DFT results

The band of the scissor of GeH2 bonded to Ge and Si (mixed with the scissor of GeH2 bonded to Ge; one mode per cell) at the reacting site after the step Ge2H6(g) → Ge2H5* + H* (at neighbouring atoms of two dimers in one row (bare Si and bare Si)) on clean Si(001)-(2×1) surface (2.4 nm² supercell) was studied in rev-vdW-DF2 (remark: the product may have lower forms), where its harmonic vibrational wavenumber ν̃ equals 812 cm⁻¹.